Simulation summary

alpha-Al2O3, Cl-F pair (Cl(O)–F(O)), charge +1, spin 1/2, about C1 symmetry, nucleus: Al with 5 O at 1.80 to 2.20 Å, with the most spin; HSE (remark: this charge is never the stable one); e²qQ/h of ²⁷Al -5.63 MHz; ηQ 0.27; site spin magnetisation (Voronoi-cell integration) 0.238 electrons; s-orbital spin population in the atom's PAW sphere 0.067 electrons; Np↑ − Np↓ in the atom's PAW sphere 0.058 electrons; integrated d spin density inside the atomic PAW sphere 0.016 electrons